(301)-oriented TiPd8 surface [I4/mmm, no. 139] by DFT-r2SCAN → workfunction 4.95 eV